Simulation summary

Formula; Space group; System; Theory; Remark; Result
Ru; P63/mmc; Si-F pair (Si on Ru's site and F off-centre on a vacant Ru site), 96-site supercell, 2.38 Å apart, on lattice sites 2.65 Å apart, sharing no host neighbours, F beside 2 Ru; r2SCAN; "this method missed its lab check on indium's pairs in Cu and Ag; may include binding to the vacancy beside F; the interaction reaches far, so further shells and periodic images may matter"; E_b (positive if bound) 0.408 eV
Mo; Im-3m, No. 229; F-N complex (off-center substitutional F at the Mo site, interstitial N), 108-site supercell; PBEsol on rescaled r²SCAN geometries; "not checked against measurements; may include binding to the vacancy beside F; the interaction reaches far, so further shells and periodic images may matter"; maximum binding energy among the configurations examined (attraction positive) 1.899 eV
CuAl₂; I4/mcm, No. 140; Ti_Al + N_i defect complex, θ phase structure, 96-site supercell, 3.99 Å apart, sharing no host neighbours, N beside 4 Al; RPBE on rescaled r²SCAN geometries; not checked against measurements; E_b (positive if bound) -0.239 eV
Cu; Fm-3m, No. 225; pair of substitutional Rh and F atoms on the Cu sublattice, 108-site supercell, 4.33 Å apart, on lattice sites 4.37 Å apart, sharing 1 host neighbour; r2SCAN; this method missed its lab check on indium's pairs in Cu and Ag; E_b (positive if bound) 0.017 eV
NiSi; Pnma, No. 62; C-H complex (off-center substitutional C at the Ni site, interstitial H), MnP type structure, 96-site supercell, 3.95 Å apart, sharing no host neighbours, C beside 4 Si and 1 Ni, H beside 3 Ni and 1 Si; PBEsol on rescaled r²SCAN geometries; "not checked against measurements; may include binding to the vacancy beside C; the interaction reaches far, so further shells and periodic images may matter"; E_b (positive if bound) 0.110 eV
RuAl; Pm-3m, No. 221; pair of carbon and nitrogen interstitials, CsCl type structure, 108-site supercell, 3.61 Å apart, sharing 1 host neighbour, C beside 2 Al and 4 Ru, N beside 2 Al and 4 Ru; r2SCAN; not checked against measurements; E_b (positive if bound) -0.061 eV
Al; Fm-3m; F-O pair (F off-centre on a vacant Al site and interstitial O), 108-site supercell, 2.66 Å apart, sharing 1 host neighbour, F beside 3 Al, O beside 4 Al; PBEsol on rescaled r²SCAN geometries; "not checked against measurements; may include binding to the vacancy beside F; the interaction reaches far, so further shells and periodic images may matter"; E_b (positive if bound) 0.208 eV
Ca single atom on pristine InSe monolayer, free-standing; -; -; RPBE on r²SCAN+rVV10 geometries; "the same calculation in r2SCAN+rVV10 missed its lab check; may not be converged; a lower state that displaces an atom of the sheet isn't counted"; E_ads at the most favorable site, referenced to the isolated atom, positive for binding 0.95 eV
one S atom on suspended monolayer graphene with a mono-F-terminated V6 vacancy (6 terminated rim atoms); -; -; r²SCAN+rVV10; barely checked against measurements; "adsorption energy E_ads at the most favourable site (referenced to the free atom, positive means bound) 1.24 eV; deepest-site energy referenced to an adatom on the defect-free sheet -0.68 eV"
one Re atom on free-standing monolayer 1H-WS2 with O in place of one S of the upper face; -; -; r²SCAN+rVV10; "this method missed its lab check; a lower state that displaces an atom of the sheet isn't counted"; "E_ads at the most favorable site, referenced to the isolated atom, positive for binding 2.48 eV; energy relative to bulk Re at its deepest site 5.47 eV; energy relative to an adatom on the pristine sheet at its deepest site -1.34 eV"
Ir; Fm-3m, No. 225; Mn_Ir + H_i defect complex, 108-site supercell, 1.98 Å apart, sharing 4 host neighbours, H beside 5 Ir; RPBE on rescaled r²SCAN geometries; not checked against measurements; E_b (positive if bound) 0.146 eV
Co; Fm-3m, No. 225; Ti_Co + O_i defect complex, 108-site supercell, 3.08 Å apart, sharing 3 host neighbours, O beside 6 Co, antiparallel moments; r2SCAN; "not checked against measurements; r2SCAN overstates cobalt's moment"; E_b (positive if bound) -0.018 eV
one Cl atom on free-standing monolayer 1H-WSe₂ with a double Se vacancy spanning both faces at minimum separation; -; -; r²SCAN+rVV10; barely checked against measurements; "adsorption energy E_ads at the most favourable site (referenced to the free atom, positive means bound) 3.26 eV; adsorption energy vs ½ Cl₂ at the lowest-energy site -1.97 eV; deepest-site energy referenced to an adatom on the defect-free sheet -2.30 eV"
one Cr atom on free-standing pristine monolayer 1H-MoS2, at 4% biaxial tension; -; -; RPBE on r²SCAN+rVV10 geometries; the same calculation in r2SCAN+rVV10 missed its lab check; "E_ads at the most favorable site, referenced to the isolated atom, positive for binding 1.19 eV; E_TS − E_free atom for penetration through the sheet 0.39 eV"
single Br atom on free-standing 1L h-BN with a single B vacancy rimmed by 3 substitutional O atoms; -; -; HSE06-D3(BJ) on r²SCAN+rVV10 geometries; barely checked against measurements; "adsorption energy E_ads at the most favourable site (referenced to the free atom, positive means bound) 0.42 eV; adsorption energy vs ½ Br₂ at the lowest-energy site 0.73 eV; deepest-site energy referenced to an adatom on the defect-free sheet 0.00 eV"
Nb; Im-3m, No. 229; pair of hydrogen and nitrogen interstitials, 108-site supercell, 4.08 Å apart, sharing 1 host neighbour, H beside 4 Nb, N beside 6 Nb; PBEsol on rescaled r²SCAN geometries; "not checked against measurements; the interaction reaches far, so further shells and periodic images may matter"; E_b (positive if bound) 0.083 eV
Zr single atom on pristine 1T-phase PtS₂ monolayer, free-standing; -; -; HSE06+rVV10 on r²SCAN+rVV10 geometries; "the same calculation in r2SCAN+rVV10 missed its lab check; at its deepest site the atom has taken the place of one Pt, which it pushed off"; E_ads at the most favorable site, referenced to the isolated atom, positive for binding 7.93 eV
Ir single atom on pristine 1T-phase PtS₂ monolayer, free-standing; -; -; r²SCAN+rVV10; "this method missed its lab check; at its deepest site the atom has taken the place of one Pt, which it pushed off"; "E_ads at the most favorable site, referenced to the isolated atom, positive for binding 4.70 eV; energy relative to bulk Ir at its deepest site 2.88 eV"
one Nb atom on suspended single-layer 1H-MoSe₂ with one O substituting for Se on the upper side; -; -; rev-vdW-DF2 on r²SCAN+rVV10 geometries; "the same calculation in r2SCAN+rVV10 missed its lab check; at its deepest site the atom has taken the place of one Mo, which it pushed off; a lower state that displaces an atom of the sheet isn't counted"; "E_ads at the most favorable site, referenced to the isolated atom, positive for binding 4.22 eV; energy relative to an adatom on the pristine sheet at its deepest site -1.75 eV"
one Hf atom on free-standing monolayer 1H-WSe2 with a vacancy of one W and all its six Se neighbours; -; -; RPBE on r²SCAN+rVV10 geometries; "the same calculation in r2SCAN+rVV10 missed its lab check; includes a lasting relaxation of the sheet; the empty opening is metastable"; "E_ads at the most favorable site, referenced to the isolated atom, positive for binding 8.22 eV; energy relative to an adatom on the pristine sheet at its deepest site -7.23 eV"
lone Se atom on freestanding monolayer h-BN hosting a 21.8° tilt boundary of 5–7 rings with homonuclear B–B bonds; -; the relaxed defect's two sides differ, and one is called the upper; r²SCAN+rVV10; barely checked against measurements; "adsorption energy E_ads at the most favourable site (referenced to the free atom, positive means bound) 2.52 eV; deepest-site energy referenced to an adatom on the defect-free sheet -2.07 eV"
C/h-BN (one atom on a pristine free-standing monolayer); -; -; HSE06-D3(BJ) on r²SCAN+rVV10 geometries; "barely checked against measurements; a lower state that displaces an atom of the sheet isn't counted"; adsorption energy E_ads at the most favourable site (referenced to the free atom, positive means bound) 1.00 eV
single Ru atom on suspended single-layer 1T-SnS₂ with one V_S in the top face; -; -; r²SCAN+rVV10; "this method missed its lab check; a lower state that displaces an atom of the sheet isn't counted"; "E_ads at the most favorable site, referenced to the isolated atom, positive for binding 6.36 eV; energy relative to bulk Ru at its deepest site 0.32 eV; energy relative to an adatom on the pristine sheet at its deepest site -1.64 eV"
one F atom on free-standing monolayer h-BN with a four-atom hole (one N and its three neighbours) whose 6 rim atoms each carry one H; -; -; RPBE-D3(0) on r²SCAN+rVV10 geometries; barely checked against measurements; "adsorption energy E_ads at the most favourable site (referenced to the free atom, positive means bound) 2.11 eV; adsorption energy vs ½ F₂ at the lowest-energy site -1.14 eV; deepest-site energy referenced to an adatom on the defect-free sheet -0.32 eV"